Calculated properties

With rev-vdW-DF2, we obtain for the elementary step cyclo[C(CC)CHCHCHCHCH]* + O* -> cyclo[C(CC)CCHCHCHCH]* + OH* on the Mo(111) surface (remark: this method missed its lab check) an activation energy E_a (reference: reactants adsorbed separately) of 1.20 eV.

With RPBE//rev-vdW-DF2, we obtain for the reaction TiBr4* + SiH3* → TiBr3* + SiH3Br* on Si-terminated TiSi(210) (axes b < c < a) (remark: a lower minimum lies just before the saddle) an activation energy E_a (reference: reactants adsorbed separately) of 0.73 eV.

With RPBE//rev-vdW-DF2, we obtain for the elementary step CH3CNCH3* + O* → CH3NCCH2* + OH* on Cu(111) an activation energy E_a (reference: reactants adsorbed separately) of 0.84 eV.

Calculations on the reaction Ru(Me-amd)2(CO)2* + O* → Ru(CH3NC(CH3)NCH2)(Me-amd)(CO)2* + OH* on Ru(0001) (Me-amd: N,N'-dimethylacetamidinate) with RPBE//rev-vdW-DF2 yield an activation energy E_a (reference: reactants adsorbed separately) of 1.70 eV.

Calculations on AlH(CH3)2* + TiI4* → AlH(CH3)2I* + TiI3* on Al3Ti(110) (Al termination) with optB88-vdW//rev-vdW-DF2 (remark: the same calculation in rev-vdW-DF2 missed its lab check) yield an activation energy E_a (reference: reactants adsorbed separately) of 0.08 eV.

With rev-vdW-DF2, we obtain for MeC(NMe)2* + NH3* → MeC(NMe)(NHMe)* + NH2* on Rh(111) (HMe-amd: N,N'-dimethylacetamidine, Me-amd: N,N'-dimethylacetamidinate) (remark: this method missed its lab check) an activation energy E_a (reference: reactants adsorbed separately) of 0.68 eV.

With optB88-vdW//rev-vdW-DF2, we obtain for AlH(CH3)2* + TiF4* -> AlH(CH3)2F* + TiF3* on γ-TiAl(110) with Al termination (remark: the same calculation in rev-vdW-DF2 missed its lab check) an activation energy E_a (reference: reactants adsorbed separately) of 0.58 eV.

Calculations on the reaction Ni(iPr-amd)* + H* → Ni* + HiPr-amd* on Al/Ni-terminated NiAl(110) (HiPr-amd: N,N'-diisopropylacetamidine, iPr-amd: N,N'-diisopropylacetamidinate) with rev-vdW-DF2 (remark: this method missed its lab check; the saddle is only one stage's, and another may be higher; a much lower path may exist; DFT didn't follow the whole path) yield an activation energy E_a (reference: reactants adsorbed separately) of 1.47 eV.

With r²SCAN+rVV10//rev-vdW-DF2, we obtain for MoF5* + SiH3* → MoF4* + SiH3F* on Mo3Si(110) (Si termination) (remark: the same calculation in rev-vdW-DF2 missed its lab check) an activation energy E_a (reference: reactants adsorbed separately) of 0.54 eV.

Calculations on the formation of MoH* and H2* from MoH2* and H* on Si-terminated MoSi2(10-11) (hexagonal phase) with rev-vdW-DF2 (remark: this method missed its lab check; the surface itself rearranges; an adsorbed atom has sunk below the surface; the saddle is only one stage's, and another may be higher; DFT didn't follow the whole path) yield an activation energy E_a (reference: reactants adsorbed separately) of 0.81 eV.

With r²SCAN+rVV10//rev-vdW-DF2, we obtain for the step SiF(ad) + H(ad) → HF(ad) + Si(ad) on the Si termination of PtSi(011) in the b < a < c cell setting (remark: the same calculation in rev-vdW-DF2 missed its lab check) an activation energy E_a (reference: reactants adsorbed separately) of 2.20 eV.

Calculations on the ε-TaN(10-11) surface reaction NH2(ad) + O(ad) → NH(ad) + OH(ad) (N termination) with optB88-vdW//rev-vdW-DF2 (remark: the same calculation in rev-vdW-DF2 missed its lab check; the barrier may be too low, as DFT didn't follow the whole path; a much lower path may exist) yield an activation energy E_a (reference: reactants adsorbed separately) of 1.47 eV.

Calculations on the reaction Ir(acac)(CO)2* + H* → Ir(CO)2* + Hacac* on Ir(211) (Hacac: acetylacetone (enol), acac: acetylacetonate) with RPBE//rev-vdW-DF2 yield an activation energy E_a (reference: reactants adsorbed separately) of 1.91 eV.

Calculations on the reaction Rh(CH2CHCH2)3* + H* → Rh(CH2CHCH2)2* + CH3CHCH2* on the Al/Rh-terminated RhAl(110) surface with RPBE//rev-vdW-DF2 (remark: the saddle is only one stage's, and another may be higher; DFT didn't follow the whole path) yield an activation energy E_a (reference: reactants adsorbed separately) of 0.44 eV.

Calculations on the reaction WO(OH)Cl2* + H* → WOCl2* + H2O* on Si-terminated tetragonal WSi2(112) with RPBE//rev-vdW-DF2 (remark: the surface itself rearranges; the saddle is only one stage's, and another may be higher; DFT didn't follow the whole path) yield an activation energy E_a (reference: reactants adsorbed separately) of 1.68 eV.

Calculations on the reaction Al(CH3)2ClI* + TaI4* → Ta(CH3)I4* + Al(CH3)ClI* on Al-terminated Al3Ta(110) with RPBE//rev-vdW-DF2 (remark: only an estimate, as no saddle converged) yield an activation energy E_a (reference: reactants adsorbed separately) of 2.44 eV.